DFT results

When the (0001) trigonal Pr2RuI2 surface (P-3m1, trigonal) is calculated with r2SCAN+rVV10, the surface energy per unit area is 0.12 J/m2.
When Y5Ru3 (P63/mcm) is calculated with DFT-r2SCAN, the enthalpy of formation is -0.29 eV atom⁻¹.